Simulation summary

crystal & space group & method & enthalpy of formation [eV atom⁻¹] \\
\hline
Ag3Sn5 & Cm, No. 8 & hybrid DFT (HSE06) & 0.1 \\
Pd3Au2AgIn2 & R3m & DFT (r2SCAN) & -0.4 \\
germanium carbide & R3m, No. 160 & DFT (r2SCAN) & 0.3 \\
MnFe5Ga4 & P4/mmm, No. 123 & PET-OMat-S (machine-learned potential) & 0.0 \\